Relaxed structures from a DFT study of the gas-phase oxidative addition Rh(Me-amd)(CO) + SiH2Cl2 → Rh(Me-amd)(SiH2Cl)Cl(CO); Me-amd: N,N'-dimethylacetamidinate

They can include metastable forms and fragments. Learned potentials proposed many of the starting structures.

A free molecule (5 C, 2 Cl, 11 H, 2 N, 1 O, 1 Rh and 1 Si atoms, singlet), relaxed in ωB97X-D3(BJ):
23
pbc="F F F"
Rh -0.283 -0.142 1.628
C -2.383 -0.26 -0.855
H -2.803 -1.121 -1.403
H -3.131 0.066 -0.119
H -2.225 0.568 -1.569
N -1.18 -0.627 -0.144
C -0.01 -0.899 -0.712
C 0.236 -0.993 -2.186
H -0.692 -1.211 -2.73
H 0.978 -1.771 -2.413
H 0.633 -0.028 -2.54
N 0.926 -0.999 0.227
C 2.347 -0.991 -0.031
H 2.725 0.025 -0.238
H 2.602 -1.638 -0.886
H 2.877 -1.383 0.849
C 0.891 0.245 3.055
O 1.617 0.512 3.887
Cl -2.107 0.8 2.733
Si -0.42 2.058 1.121
H -0.116 2.984 2.226
H -1.618 2.416 0.344
Cl 1.137 2.386 -0.243
